Computed values

With DFT (PBEsol), we obtain for VPd3 (Pm-3m) (-1% biaxial strain in the (001) plane) a DOS within ~0.2 eV of EF of 1.150 states/eV per atom, a spin polarization ratio near the Fermi energy of 88.48 %, a largest local spin magnetic moment μ_spin of 1.263 Bohr magnetons, a total energy per atom referenced to zero strain of 2.831 meV/atom and a mean biaxial stress (tension positive) of -2.961 GPa.
With DFT (PBEsol), we obtain for Ba2NiPtRu2Ge4 (P-4m2, No. 115) a DOS within ~0.2 eV of EF of 0.382 states/eV per atom.
Calculations on Au3TaS3Te (R3m, No. 160) with r2SCAN meta-GGA yield a minimum optical phonon frequency ω_min at the Γ point (imaginary modes negative) of 15.64 cm^-1.
With DFT (PBEsol), we obtain for PbSnZnSe3 (Imm2, No. 44) a volume per atom of 24.4 Å³/atom.